DFT results

Calculations on the band of the Si-H stretch of SiH bonded to three Si (one mode per cell) at the reacting site before the step Si-H* + HfCl4 → Si-HfCl3* + HCl on hydrogen-terminated silicon (110) with one hydrogen atom on every surface atom (1.3 nm² cell) with PBEsol (remark: not checked against measurements; rough, from few k-points) yield an IIR per cell (in-plane, x + y) of 64 km/mol.
With PBEsol, we obtain for the band of the twist of CH2 bonded to C and Si (mixed with the rock of CH3 bonded to C; the higher in wavenumber of 2 such; one mode per cell) at the reacting site after the step O-H* + Si(nPr)(OMe)3 → O-Si(nPr)(OMe)2* + MeOH on a-SiO2 with 4.1 surface OH sites per nm² (1.5 nm² cell) (remark: not checked against measurements; one small patch, and a learned potential made the glass; the product may have lower forms; rough, from few k-points) an IIR per cell (in-plane, x + y) of 58 km/mol.
Calculations on the band of the twist of NH2 bonded to Hf and Si (one mode per cell) at the reacting site after the step N-H* + Hf(NMe2)4 → N-Hf(NMe2)3* + HNMe2 on (0001) surface of β-Si3N4 bearing 6.0 NH2 and 6.0 NH per square nanometer (1.5 nm² cell) with PBEsol (remark: not checked against measurements; the product may have lower forms) yield a per-cell infrared absorption intensity for light polarized normal to the surface of 0.0 km/mol.
Calculations on the band of the bend of OH bonded to Ge (the lower in wavenumber of 2 such; one mode per cell) at the reacting site after the step O-H* + SiMe3(NMe2) → O-SiMe3* + HNMe2 on Ge(100)-(2×1):H,OH (one of each per dimer, OH at the same end of every dimer in a row) (1.3 nm² cell) with r²SCAN+rVV10 (remark: not checked against measurements; this method's intensities are noisy on Si and Ge, and weak ones by twofold or more; the product may have lower forms) yield a per-cell infrared absorption intensity for light polarized normal to the surface of 38 km/mol.
Calculations on the band of the umbrella of CH3 bonded to Al and Si (mixed with the umbrella of CH3 bonded to Si; one mode per cell) at the reacting site after the step SiMe3(NMe2) → SiMe3* + NMe2* on bare AlN(10-10) (0.9 nm² cell) with rev-vdW-DF2 (remark: not checked against measurements; the product may have lower forms) yield a per-cell infrared absorption intensity for light polarized normal to the surface of 17 km/mol.
With rev-vdW-DF2, we obtain for the band of the bend of SiH bonded to two Cl and Si (the lower in wavenumber of 2 such; one mode per cell) at the reacting site after the step SiH2Cl2(g) → SiHCl2* + H* (at the two atoms of one dimer (bare Si and bare Si)) on clean Si0.5Ge0.5(001)-2×1 (2.5 nm² cell) (remark: not checked against measurements; the product may have lower forms) a per-cell infrared absorption intensity for light polarized normal to the surface of 70 km/mol.
With rev-vdW-DF2, we obtain for the band of the rock of CH3 bonded to Si (the higher in wavenumber of 2 such; 3 modes per cell) at the reacting site after the step O-H* + SiMe2(NMe2)2 → O-SiMe2(NMe2)* + HNMe2 on hydroxylated m-HfO2(-111) with 2.3 terminal and 2.3 bridging OH groups per nm² (1.3 nm² cell) (remark: not checked against measurements; the product may have lower forms) a per-cell infrared absorption intensity for light polarized normal to the surface of 38 km/mol.
Calculations on the band of the N-H stretch of hydrogen-bonded NH bonded to two Si (the lower in wavenumber of 2 such; one mode per cell) on a-Si2N2O surface (1.7 NH2 nm⁻², 3.4 OH nm⁻², 3.4 NH nm⁻²) (1.2 nm² cell) with rev-vdW-DF2 (remark: not checked against measurements; one small patch, and a learned potential made the glass) yield a per-cell infrared absorption intensity for light polarized normal to the surface of 12 km/mol.
With PBEsol, we obtain for the band of the O-H stretch of OH bonded to two Zn (the lower in wavenumber of 2 such; one mode per cell) on amorphous InGaZnO4 with 6.9 OH per nm² (1.2 nm² cell) (remark: not checked against measurements; one small patch, and a learned potential made the glass; rough, from few k-points) an IIR per cell (in-plane, x + y) of 89 km/mol.
Calculations on the band of the torsion of OH bonded to Mo (mixed with the bend of OH bonded to two Al; one mode per cell) at the reacting site after the step O-MoF5* + H2O → O-MoF4(OH)* + HF (earlier: MoF6 binds at O-H and loses F as HF) on hydroxylated α-Al2O3(0001), with 15.3 bridging OH per nm² (1.4 nm² cell) with PBEsol (remark: not checked against measurements; the product may have lower forms; less sure, as it couples to atoms that were held) yield a per-cell infrared absorption intensity for light polarized normal to the surface of 0.9 km/mol.